| Formula | Symmetry | Case | Theory | Remark | Result |
|---|---|---|---|---|---|
| Ir2LaGeP | #129 | - | r2SCAN | - | ε2^inter(0.5 eV) 35; ε2^inter(0.75 eV) 29; ε2^inter(1 eV) 26; ε2^inter(1.25 eV) 26; ε2^inter(1.5 eV) 21; ε2^inter(2 eV) 13 |
| RhNiF6 | #149 | - | r2SCAN+U | - | hydrostatic pressure coefficient of the energy gap -0.4 meV/GPa; calculated band gap volume deformation potential 0.03 eV; calculated change in the smallest direct energy gap per unit volumetric strain 0.03 eV; d ln μ/d ln V of the magnetic moment μ 0.00; bulk modulus under hydrostatic loading 81.9 GPa |
| Nb2Se9 | #15 | - | r2SCAN+rVV10 | - | volume 25.9 A^3/atom |
| BaAsF5 | #2 | - | r2SCAN | - | E_hull 0.0 meV/atom; crystal binding energy relative to isolated atoms 4.42 eV per atom; volumetric mass density 4.58 g/cm³ |
| ZnZrS3O12 | #161 | - | r2SCAN | - | effective hole mass parallel to the ab plane 8.7 m_0; hole effective mass along c 5.1 m_0 |
| CuCoTiHf | #216 | - | r2SCAN | - | ε2^inter(3 eV) 12; ε2^inter(5 eV) 12 |
| Al8Fe3 | #15 | - | r2SCAN | - | formation energy -0.22 eV per atom |
| IrNiTe4 | #10 | 193Ir Mössbauer spectrum | r2SCAN+rVV10 | - | Ir Mössbauer isomer shift with respect to iridium metal -0.52 mm/s |
| PtMo3N | #221 | - | r2SCAN | - | L* (CIELAB colour) 80; CIELAB a* -1; CIELAB b* -8; C*ab 9 |
| LiSb3O4Br2 | #38 | - | r2SCAN | - | calculated smallest valence-to-conduction band separation at the same k-point 2.96 eV; calculated E_gap with SO coupling 1.96 eV |
| Na2H2P2O7·6H2O | #15 | - | r2SCAN+rVV10 | - | volume 8.9 A^3/atom |
| KTlAgF6 | C2 | - | r2SCAN shifted to the HSE06 gap | - | index of refraction at 589 nm for light polarized 35° from the c-axis 1.46; principal refractive index at 589 nm (37° from a) 1.58; index of refraction for b-polarized light (589 nm) 1.61 |
| Ga2Cu3Ca | #191 | - | r2SCAN | - | hyperbolic window width 0.00 eV; mean imaginary part of the interband dielectric function from 800 to 2500 nm 37 |
| CuRhTi6 | #139 | - | r2SCAN | metallic, and in good metals electrons carry most of the heat | Pugh's ratio B/G 2.33; vl 6.02 km s⁻¹; transverse sound velocity 3.15 km s⁻¹; average sound velocity 3.52 km s⁻¹; Debye temp. 418 K; minimum phonon thermal conductivity 1.1 W/m·K |
| Mo2La2C3 | #14 | - | r2SCAN | - | mean atoms-in-molecules (AIM) charge on La 1.42 e; mean atoms-in-molecules (AIM) charge on Mo 1.00 e; mean atoms-in-molecules (AIM) charge on C -1.61 e |
| CdFeTiP3O12 | #161 | - | r2SCAN+U | - | Ti quadrupolar coupling magnitude 0.715 MHz; highest zero-field quadrupole resonance frequency of the Ti nuclei 0.153 MHz; principal EFG component Vzz at the P site 1.78 ×10²¹ V/m²; η of the EFG at P 0.84 |
| LaFeWO6 | Pc | - | r2SCAN+U | - | principal EFG component Vzz at the W site -2.42 ×10²¹ V/m²; η of the EFG at W 0.29 |
| Al3CuSc3 | #44 | - | r2SCAN | - | average QTAIM atomic volume of Sc 12.9 Å^3; average QTAIM atomic volume of Cu 23.6 Å^3; average QTAIM atomic volume of Al 23.0 Å^3 |
| TaAg3Te2Se2 | #35 | - | r2SCAN+rVV10 | - | CBM effective mass 1.10 m_0 |
| Li3IBr2 | Imm2 | - | r2SCAN+rVV10 | - | volume 26.8 A^3/atom |
| AuRuY2C | #123 | - | r2SCAN | - | formation energy -0.64 eV per atom |
| NiIr7 | Fm-3m | - | r2SCAN | - | magnetic moment at the Ni site 1.15 Bohr magnetons |
| InMg2Cs2Cl7 | #139 | - | HSE06 | - | calculated smallest valence-to-conduction band separation at the same k-point 5.23 eV; calculated E_gap with SO coupling 5.05 eV |
| CsCaInO3 | Cmcm | - | r2SCAN | - | formation energy -2.19 eV per atom |
| C14H14AgClN4O6 | #15 | - | r2SCAN+rVV10 | - | Pugh's ratio B/G 1.86; vl 4.45 km s⁻¹; transverse sound velocity 2.49 km s⁻¹; average sound velocity 2.77 km s⁻¹; Debye temp. 390 K; minimum phonon thermal conductivity 1.2 W/m·K |
| NiV2Te2O10 | P-1 | - | r2SCAN+U shifted to the HSE06 gap | - | long-wavelength limit of the optical refractive index n∞ 2.38; optical dielectric constant 5.66; n at 589 nm 2.52; long-wavelength refractive-index anisotropy 0.236; birefringence Δn at 589 nm 0.305; Abbe no. 12 |
| Zn3Cu4MgSr2 | #115 | - | r2SCAN | - | volumetric mass density 5.54 g/cm³ |
| YCs3F6 | #14 | - | r2SCAN | - | formation energy -3.57 eV per atom |
| double perovskite NbLuCa2O6 | - | - | r2SCAN | - | mean atoms-in-molecules (AIM) charge on Ca 1.60 e; mean atoms-in-molecules (AIM) charge on Lu 2.18 e; mean atoms-in-molecules (AIM) charge on Nb 2.87 e; mean atoms-in-molecules (AIM) charge on O -1.38 e |
| Ru2LaNaO8 | #1 | - | r2SCAN | - | CBM effective mass 25.00 m_0 |
| δ-aluminum oxyhydroxide | #31 | - | r2SCAN | - | CBM effective mass 0.40 m_0 |
| chromium monoboride | #62 | - | r2SCAN | - | C11 359 GPa; C12 99.0 GPa; C13 108 GPa; C22 468 GPa; C23 73.6 GPa; C33 428 GPa |